Formula & Space group & System & Functional & Remark & Result \\
\hline
BaHf2O5 & C2/m, No. 12 & sulfur dopant on an oxygen site (site 5 of 8), 1 in 30 & r2SCAN+D3(BJ)-ATM & doubtful: it includes the strain energy of another functional's geometry & substitution energy 3.0 eV \\
Fe4As4SbP3 & Cm & - & hybrid DFT (HSE06) & - & calculated band gap 1.3 eV \\
Ca2BiF & P2_1/c, No. 14 & (001) facet, 6.9 Å film & r2SCAN+SOC & - & ionization potential 3.3 eV \\
V8Ni & I4/mmm & neutral V vacancy (8-fold site), 27-atom cell & DFT-PBEsol & - & density of states within about 0.4 eV of the Fermi level 1.256 states/eV per atom \\
Mn3Co4Ga & I4/mmm, No. 139 & (100) facet, 9.9 Å film & HSEsol & - & work function 4.5 eV \\
strontium dioxide & C2/c, No. 15 & (010) facet, 5.7 Å film & DFT-PBEsol & - & ionization potential 2.8 eV \\
BaSrCuGe & R3m, No. 160 & - & DFT (r2SCAN) & - & volume 36 Å³ per atom \\
Sc2Cu2Sn & P4/mbm, No. 127 & - & DFT-PBEsol & - & volume 17 Å³ per atom \\
Au2GeSb & R-3m, No. 166 & (11-20) facet, 5.9 Å film & SCAN+rVV10 & - & work function 4.9 eV \\
Ca2Fe2Ge2N & C2/m & (010) surface, 9.8 Å film & BEEF-vdW & - & density of states within about 0.2 eV of the Fermi level 0.710 states/eV per atom \\
iridium monoboride & - & slab cut parallel to the (11-20) plane, about 14 Å thick & DFT (r2SCAN) & - & work function 5.4 eV \\
Sc5Rh6Ga & Immm, No. 71 & - & GAM & - & density of states within about 0.4 eV of the Fermi level 0.341 states/eV per atom \\
InGaNAs & Pmm2, No. 25 & neutral arsenic vacancy, 32-atom cell & DFT (r2SCAN) & - & density of states within about 0.4 eV of the Fermi level 0.085 states/eV per atom \\
Ga6TeSe5 & P3m1 & neutral Ga vacancy (site 5 of 6), 36-atom cell, from the pure elements & r2SCAN+SOC & doubtful: it includes the strain energy of another functional's geometry & formation energy 2.5 eV \\
Ba2SrS3 & P-3m1, No. 164 & - & DFT (r2SCAN) & - & mean electron effective mass 0.44 electron masses \\
Ga4S3Te3 & Cm, No. 8 & free-standing 2D crystal, 1 layer & r2SCAN+D3(BJ) & - & formation energy -0.4 eV per atom \\